Computed values

* TbH₂O₂Cl(010) surface (space group P2₁/m), 3.6 Å film: HSE03 (remark: not the ground state; doubtful: the cells may differ in a second way, such as a distortion that only some of them made, so their differences needn't come from the stated change) computed band gap 5.44 eV
* barium lead oxide BaPbO₂ (space group Pmc2₁): HSE06+D3 computed band gap 2.43 eV
* MnP-type NiSi(001) surface, 8.3 Å film: LDA computed band gap 0.00 eV; vs measured: bulk NiSi (Pnma): band gap 0 eV (metallic, no gap)
* barium magnesium germanide BaMg₂Ge₂ (space group I4/mmm): HSE03+SOC computed band gap 0.00 eV
* Rh-Au compound RhAu₄ (space group I4/m), (100) slab, 9.5 Å film: HSEsol computed band gap 0.00 eV
* ordered Ga₀.₂Al₀.₈N (space group I4̄): PBEsol+D3(BJ) computed band gap 3.25 eV
* Na₂CN₂(010) surface (space group C2/m), 4.9 Å film: LDA computed band gap 2.50 eV
* rubidium oxide RbO₃ (space group P2₁/c), (001) slab, 3.7 Å film: PBEsol computed band gap 0.25 eV
* InAlSe2 (space group P-1), (100) surface, 4.9 Å film: HSE06 computed band gap 2.03 eV
* InBr3 (space group C2/m): HSE06+D3 computed band gap 3.84 eV
* nickel germanide Ni₃Ge₄ (space group C2/m), (001) slab, 9.3 Å film: HSE06 computed band gap 0.00 eV
* L12 AgPt₃(311) surface (space group Pm3̄m), 5.9 Å film: r2SCAN computed band gap 0.00 eV
* ScZn2 (space group P6/mmm), (11-20) surface, 8.6 Å film: HSE06 computed band gap 0.00 eV
* zirconium aluminum nitride Zr₃AlN (space group Cmcm), (110) slab, 6.4 Å film: r2SCAN computed band gap 0.00 eV
* V-Mo compound VMo₆ (space group R3̄m), (0001) slab, 12.6 Å film: r2SCAN computed band gap 0.00 eV
* manganese boride Mn₃B₄ (space group Immm), (100) slab, 5.8 Å film: HSE03 computed band gap 0.00 eV; vs measured: bulk Mn3B4 (Immm): band gap 0 eV (metallic, no gap)
* MnSr₂TeO₆(100) surface (space group I4/m), 11.2 Å film: PBEsol+DMFT (remark: not the ground state) computed band gap 1.31 eV
* Sr₄Sb₂N(100) surface (space group I4/mmm), 5.0 Å film: HSE06 computed band gap 0.00 eV
* Sr-La-Rh compound Sr₂LaRh (space group R3m): HSE06 computed band gap 0.00 eV
* potassium lead tin selenide K₂PbSn₂Se₄ (space group C2/m), (010) slab, 8.3 Å film: PBEsol computed band gap 1.28 eV
* Er (space group P63/mmc): PBEsol+SOC computed band gap 0.00 eV; vs measured: band gap 0 eV (a metal, no gap)
* cesium rubidium lanthanum fluoride CsRb₂LaF₆ (space group C2/m), (010) slab, 14.0 Å film: HSEsol computed band gap 6.97 eV
* Ni-Au-Cu compound Ni₂AuCu (space group I4̄m2), (100) slab, 5.5 Å film: LDA computed band gap 0.00 eV
* Ga3Al2NP4, (010) film, about 8 Å thick (on the ordered crystal's own axes), with Sb for the outermost P: HSE06 computed band gap 1.62 eV
* ordered In₀.₂Ga₀.₈As₀.₂Sb₀.₈(010) surface (space group Cm), 8.6 Å film: HSE06 computed band gap 1.25 eV
* La-Sc compound La₄Sc (space group I4/mmm), (101) slab, 10.7 Å film: HSE06 computed band gap 0.00 eV
* GeSiC(100) surface (space group I4̄m2), 6.6 Å film: PBEsol computed band gap 0.00 eV
* La-Pb compound LaPb (space group I4₁/amd), (001) slab, 11.0 Å film: HSE06 computed band gap 0.00 eV
* Cd4HgO5 (space group I4/m): PBEsol computed band gap 0.00 eV
* La-Y-Ag-Cu compound LaYAgCu, (110)-oriented film, about 8 Å thick, with Zn for the outermost Ag: HSE06 computed band gap 0.00 eV
* iridium silicide Ir₃Si (space group I4/mcm), (101) slab, 8.7 Å film: vdW-DF2 computed band gap 0.00 eV
* 2H-WTe₂: r2SCAN+rVV10 computed band gap 0.97 eV; vs measured: WTe2 (1T'): band gap 0.06 eV (monolayer, film, epitaxial, approximate, spin-orbit gap, STS and ARPES)